DFT results

| Formula | System | Functional | Result |
|---|---|---|---|
| the transition state of the gas-phase protolysis VOCl3 + (CH3)2NNH2 → VO(CH3N(CH3)NH)Cl2 + HCl | singlet path | ωB97X-D3(BJ) | magnitude of ν_imag 190 cm⁻¹; Hirshfeld charge of the first reactant fragment -0.49 e |
| transition state of the gas-phase protolysis Ti(N(CH3)2)3Cp + CH3OH → Ti(N(CH3)2)3(CH3O) + CpH | along the singlet reaction coordinate | ωB97X-D3(BJ) | magnitude of ν_imag 1209 cm⁻¹; Hirshfeld charge of the first reactant fragment -0.02 e |
| the transition state of the gas-phase ligand exchange TiBr4 + GeH4 → TiHBr3 + GeH3Br | singlet path | ωB97X-D3(BJ) | magnitude of ν_imag 198 cm⁻¹; d(Ti–Ge) of the additional bond between the reactants 3.27 Å; Ti-Ge MBO (additional reactant–reactant bond) 0.18; Hirshfeld charge of the first reactant fragment -0.08 e |
| first-order saddle point on the gas-phase potential energy surface for Al(CH₃)₃ + HOSiH₂OSiH₂OH → Al(OSiH₂OSiH₂OH)(CH₃)₂ + CH₄ | singlet path; path: direct proton transfer from the second OH; second reactant: a molecular model of a pair of neighbouring silanols; surface modeled: silica | ωB97X-D3(BJ) | magnitude of ν_imag 1170 cm⁻¹; d(Al–H) of the additional bond between the reactants 1.82 Å; Al-H MBO (additional reactant–reactant bond) 0.15; d(C–H) of the additional bond between the reactants 1.53 Å; C-H MBO (additional reactant–reactant bond) 0.35; Hirshfeld charge of the first reactant fragment 0.00 e |
| transition state of the gas-phase ligand exchange SiH2(CH3)(N(CH3)2) + Al(CH3)3 → SiH(CH3)2(N(CH3)2) + AlH(CH3)2 | along the singlet reaction coordinate | ωB97X-D3(BJ) | magnitude of ν_imag 180 cm⁻¹; d(Si–Al) of the additional bond between the reactants 2.63 Å; Si-Al MBO (additional reactant–reactant bond) 0.25; Hirshfeld charge of the first reactant fragment 0.03 e |
| transition state of the gas-phase abstraction Ti(CH3)2Cp2 + O → Ti(CH2)(CH3)Cp2 + OH | on the S = 1 surface | ωB97X-D3(BJ) | magnitude of ν_imag 508 cm⁻¹; d(C–O) of the additional bond between the reactants 2.56 Å; C-O MBO (additional reactant–reactant bond) 0.12; Hirshfeld charge of the first reactant fragment 0.14 e; fragment spin population of reactant 1 0.47 |
| transition state of the gas-phase ligand exchange Rh(hfac)(CO)2 + Si2H6 → RhH(CO)2 + CF3C(O)CHC(CF3)OSiH2SiH3 | singlet path, step 1 of 2; hfac: hexafluoroacetylacetonate | ωB97X-D3(BJ) | magnitude of ν_imag 121 cm⁻¹; d(Rh–Si) of the additional bond between the reactants 2.62 Å; Rh-Si MBO (additional reactant–reactant bond) 0.41; Hirshfeld charge of the first reactant fragment 0.01 e |
| transition state of the gas-phase ligand exchange Mo((CH3)3CN)2(N(CH3)2)2 + BH3 → MoH((CH3)3CN)2(N(CH3)2) + BH2N(CH3)2 | step 2 of the 2-step path with 2S+1 = 1 | ωB97X-D3(BJ) | magnitude of ν_imag 117 cm⁻¹; d(Mo–B) of the additional bond between the reactants 3.02 Å; Mo-B MBO (additional reactant–reactant bond) 0.13; Hirshfeld charge of the first reactant fragment 0.18 e |
| transition state of the gas-phase oxidative addition Rh(EtCp) + PH3 → RhH(EtCp)(PH2) | triplet PES, step 2/2 | ωB97X-D3(BJ) | magnitude of ν_imag 184 cm⁻¹; Hirshfeld charge of the first reactant fragment 0.10 e; fragment spin population of reactant 1 1.50 |
| the transition state of the gas-phase ligand exchange Ni(acac)2 + SiH(CH3)3 → NiH(acac) + Si(CH3)3(OC(CH3)(CHC(CH3)(O))) | triplet path; acac: acetylacetonate | ωB97X-D3(BJ) | magnitude of ν_imag 76 cm⁻¹; d(Ni–Si) of the additional bond between the reactants 2.79 Å; Ni-Si MBO (additional reactant–reactant bond) 0.22; Hirshfeld charge of the first reactant fragment 0.10 e; fragment spin population of reactant 1 1.92 |
| transition state of the gas-phase ligand exchange Rh(EtCp)(CO)2 + Al(CH3)3 → Rh(CH3)(CO)2 + Al(EtCp)(CH3)2 | step 1 of the 2-step path with 2S+1 = 1 | ωB97X-D3(BJ) | magnitude of ν_imag 145 cm⁻¹; Hirshfeld charge of the first reactant fragment 0.25 e |
| transition state of the gas-phase reaction MoH2Cp2 + cyclo[CH2SiH2CH2SiH2] → MoH(CH2SiH2CH2SiH3)Cp2 | singlet path; second reactant: a molecular model of a carbosilane ring of two Si; surface modeled: a low-k organosilicate | ωB97X-D3(BJ) | magnitude of ν_imag 401 cm⁻¹; d(Mo–Si) of the additional bond between the reactants 3.38 Å; Mo-Si MBO (additional reactant–reactant bond) 0.18; Hirshfeld charge of the first reactant fragment 0.49 e |